{"formula": "orthorhombic cadmium strontium rhodium oxide (CdSr₂RhO₅)", "sg": "Immm", "case": "-1.5% biaxial strain in the (001) plane", "xc": "DFT-PBEsol", "density of states within about 0.2 eV of the Fermi level [states/eV per atom]": 0.250, "energy relative to the unstrained cell [meV/atom]": 5.258, "mean in-plane stress, positive in tension [GPa]": -3.968}
{"formula": "Zr3AlN", "sg": "Cmcm", "case": "-1.5% uniaxial strain along [001]", "xc": "r2SCAN+D3(BJ)", "density of states within about 0.2 eV of the Fermi level [states/eV per atom]": 0.543, "energy relative to the unstrained cell [meV/atom]": 2.801, "uniaxial stress, positive in tension [GPa]": -3.564}
{"formula": "tetragonal intermetallic Rh₅Fe", "sg": "P4/mmm", "xc": "DFT (LDA)", "remark": "not the ground state", "density of states within about 0.2 eV of the Fermi level [states/eV per atom]": 1.321, "spin polarisation near the Fermi level [%]": 5.37, "largest spin moment on one atom [μB]": 2.098}
{"formula": "monoclinic Ge₃Se₄", "sg": "C2/m", "xc": "TASK", "density of states within about 0.2 eV of the Fermi level [states/eV per atom]": 0.324}